Simulation summary

compound & space group & case & method & remark & arsenic-75 hyperfine tensor eigenvalue with the smallest absolute value [MHz] & ⁷⁵As principal hyperfine coupling constant of intermediate magnitude [MHz] & arsenic-75 hyperfine tensor eigenvalue with the largest absolute value [MHz] \\
\hline
zinc blende gallium arsenide & F-43m & Ta-on-Ga substitution, charge +1, spin 1/2, about D2d symmetry, nucleus: As with 4 Ga at 2.45 to 2.46 Å, 4.7 Å from the atom with the most spin, mean of 8 alike & HSE & the isotropic part lacks core polarization; in a test radical the isotropic part was over 25% off the all-electron value & 1.08 & 1.47 & 2.96 \\